Simulation summary

Ga3Al3B2P8 [R3m]
functional: PBEsol
remark: without LO-TO splitting
maximum zone-center phonon frequency (no LO-TO splitting): 746 1/cm

ordered Cd0.5Hg0.5S [Pmc21]
functional: HSE03
volume per atom: 26 Å^3/atom

BaAuAl6 [P4/mmm]
functional: SOGGA
volume per atom: 21 Å^3/atom

Mn2FeZn [P4/mmm]
functional: r²SCAN
remark: doubtful: it relaxed to a cell whose proportions differ from the given one's by over 8%
lowest optical-branch frequency at the BZ center (negative for an imaginary mode): 175.9 1/cm

HgAl4As4S [R3m]
functional: MACE-MPA-0 (machine-learned potential)
ΔE_f: -0.4 eV atom⁻¹

CrIr5 [Cmmm]
functional: r2SCAN+SOC
calculated band gap: 0.0 eV

VW2NbC4 [Cmmm]
functional: PET-MAD-S 1.6 (machine-learned potential)
volume per atom: 10 Å^3/atom

CaPd3Ge [P4mm]
functional: PET-OMat-S (machine-learned potential)
volume per atom: 19 Å^3/atom

Ag2CoSnS4 [I-42m], -0.8% biaxial strain in the (100) plane
functional: HSE06
total magnetic moment per atom: 0.0 μ_B/atom

LaPtSn3 [I4mm]
functional: PBEsol
volume per atom: 25 Å^3/atom

ordered Ta0.6Nb0.4 [R-3m]
functional: HISS
calculated band gap: 0.0 eV

SrZnOTe [P63mc]
functional: HISS
calculated smallest direct gap: 3.254 eV

HfFeIrZn [F-43m], lattice fixed to that of TiFeIrZn
functional: r2SCAN+rVV10
calculated band gap: 0.0 eV

ZnCd3In2P2N8 [P1]
functional: PBEsol
ΔE_f: -0.2 eV atom⁻¹

MoSe3 [P6322]
functional: r²SCAN
remark: doubtful: the cell's symmetry or starting geometry may have kept it from a lower structure
volume per atom: 23 Å^3/atom

RaPtBr6 [R-3m]
functional: SOGGA
remark: without LO-TO splitting
maximum zone-center phonon frequency (no LO-TO splitting): 224 1/cm

GaAl2BN4 [I-42m], at 3 GPa
functional: r²SCAN
volume change: -1.208 %

MgZr3 [Pmm2]
functional: PET-OMat-S (machine-learned potential)
Hill-averaged shear modulus G_H: 25.06 GPa
modulus of elasticity (Hill average): 67.26 GPa
Hill-averaged Poisson ratio: 0.342
polycrystalline longitudinal sound velocity: 4.386 km s⁻¹
polycrystalline transverse sound velocity: 2.149 km s⁻¹
Debye temperature from elastic wave velocities: 253.4 K

ScGaAlN3 [Imm2], -3% biaxial strain in the (001) plane, other dimensions held
functional: HSE06
calculated band gap: 2.7 eV

CaAgSn3 [I4mm], lattice fixed to that of BaAgSn3
functional: HSE06
remark: without LO-TO splitting
maximum zone-center phonon frequency (no LO-TO splitting): 167 1/cm

AlPSiS [P3m1]
functional: optB88-vdW
lowest optical-branch frequency at the BZ center (negative for an imaginary mode): 96.89 1/cm

V2WRh [P4/mmm], lattice fixed to that of Ti2WRh
functional: BLYP
average DOS within approximately ±0.2 eV of the Fermi level: 1.316 states/eV per atom
avg. Fermi velocity v_F: 2.008 10⁵ m/s

Ir2Si [P-62m]
functional: HISS
lowest optical-branch frequency at the BZ center (negative for an imaginary mode): -97.75 1/cm

RbK2H3 [Immm]
functional: PET-MAD-S 1.6 (machine-learned potential)
volume per atom: 25 Å^3/atom